r²SCAN predicts that Al2AuCu3 [C2/m, No. 12] has an optical reflectivity R at 450 nm of 60 %, an optical reflectivity R at 550 nm of 63 %, an optical reflectivity R at 633 nm of 67 % and an optical reflectivity R at 650 nm of 67 %. r²SCAN gives BaZn3C4O12 [R32, No. 155] an effective mass of electrons in the (001) plane of 0.78 m₀ and an electron effective mass along the c axis of 2.8 m₀. r²SCAN gives AlRu2Ca2 [Immm, No. 71] a formation energy of -0.20 eV/atom. r²SCAN predicts that Tl2Au2Rb [C2/m, No. 12] has an Au 5d partial density of states at the Fermi level per eV per Au atom of 0.070, a Tl 6s partial density of states at the Fermi level per eV per Tl atom of 0.073 and a Tl 6p partial density of states at the Fermi level per eV per Tl atom of 0.68. r2SCAN+rVV10 gives C9H13N3OSSn [P21] an electron occupation of the 2p subshell per nitrogen atom of 3.3, a centroid of the occupied N 2p PDOS (E_VBM = 0) of -4.19 eV, an electron occupation of the 1s subshell per hydrogen atom of 0.6, a centroid of the occupied H 1s PDOS (E_VBM = 0) of -4.86 eV, an electron occupation of the 5s subshell per tin atom of 1.0 and a centroid of the occupied Sn 5s PDOS (E_VBM = 0) of -6.75 eV. r2SCAN+SOC predicts that CaK4F6 [R-3c, No. 167] has an energy separation of the spin-split valence bands of 0.00 meV, a spin-splitting parameter α of the valence band of 0.00 eV Å, a SOC-induced conduction-band spin splitting of 0.00 meV and a k-linear conduction-band spin-splitting coefficient of 0.00 eV Å. r²SCAN gives PtPd6Mn2 [C2/m, No. 12] a cell volume per atom of 14.9 Å3/atom. r²SCAN gives SrNiPu2N4 [Cmcm] an average partial charge on strontium by Bader partitioning of 1.49 e, an average partial charge on nickel by Bader partitioning of 0.60 e, an average partial charge on plutonium by Bader partitioning of 1.98 e and an average partial charge on nitrogen by Bader partitioning of -1.51 e. r²SCAN gives Ga5Cu6Ba3 [Immm, No. 71] an energy width ΔE of the hyperbolic window of 0.00 eV and an interband ε_2 averaged over 800–2500 nm of 43. r²SCAN predicts that SnZn6Ag6 [Immm, No. 71] has a g(E_F) of 0.25 per eV per atom. r²SCAN gives InPt4B [C2/c, No. 15] a NN Pt–B separation of 2.13 angstrom and a NN Pt–In separation of 2.76 angstrom. r2SCAN+rVV10 predicts that SrInBF6 [P1, No. 1] has a shear modulus G of 6.4 GPa, a Young's modulus E of 17.1 GPa, a Poisson's ratio ν of 0.33, a density of 3.60 g cm⁻³, a hydrostatic bulk modulus of 15.5 GPa and an A_U of 5.2. r²SCAN predicts that Pt4Ni3Fe [I4/mmm, No. 139] has a CIE L* of 85, a CIE a* of 0.00, a CIELAB b* of -1 and a CIE 1976 a,b chroma of 1. r2SCAN+U predicts that PdNiF5 [P-1, No. 2] has a V_zz(Ni) of 1.12 ×10²¹ V/m², an asymmetry parameter of the electric field gradient at Ni of 0.70, a magnitude of the Ni quadrupole coupling constant of 4.40 MHz and a highest-frequency Ni NQR line of 2.37 MHz. r2SCAN+rVV10 gives SrAs2 [P21/m, No. 11] an elastic constant C46 of 6.0 GPa. r²SCAN gives Be2PN3 [Cmc21] an average Bader volume of Be of 1.5 Å³, an average Bader volume of P of 3.3 Å³ and an average Bader volume of N of 13.5 Å³. r²SCAN predicts that Fe2Rh5Sn [Pbam] has a Fe atomic magnetic moment μ(Fe) of 3.43 μB and a Sn atomic magnetic moment μ(Sn) of -0.04 μB. r2SCAN+rVV10 predicts that La6ZnSe5 [C2/m] has an optical reflectivity R at 450 nm of 18 %, an optical reflectivity R at 550 nm of 25 %, an optical reflectivity R at 633 nm of 41 % and an optical reflectivity R at 650 nm of 43 %. r2SCAN+U gives CoRa3O5 [I4/mcm, No. 140] an effective mass of electrons in the (001) plane of 2.7 m₀. r2SCAN+rVV10 predicts that Cu2GeTe2 [C2/c, No. 15] has an imaginary part of the interband dielectric function at 3 eV of 15 and an imaginary part of the interband dielectric function at 5 eV of 9.2. r²SCAN gives VScSr2O6 [Fm-3m, No. 225] a DOS effective mass m_d* of the conduction band of 4.0 m₀, an effective conduction band density of states (300 K) of 2e+20 cm^-3, an E_CB2 − E_CB1 of 0.00 eV, an effective mass of holes of 2.0 m₀, a hole density-of-states effective mass of 5.5 m₀ and a VB effective density of states at 300 K of 3.2e+20 cm^-3. r²SCAN gives Ga8Mg3La3 [Immm, No. 71] a volume-normalized absorption cross section of a small nanosphere in water (400–700 nm) of 11 μm²/μm³ and a volume-normalized absorption cross section of a small nanosphere in water (700–1350 nm) of 3.7 μm²/μm³. HSE gives ordered Cs1.5K0.5SeO3 [P-3m1, No. 164] a calculated energy gap of 5.53 eV. r2SCAN+rVV10 predicts that K6ZnP5 [Pmmn] has a cell volume per atom of 28.7 Å3/atom.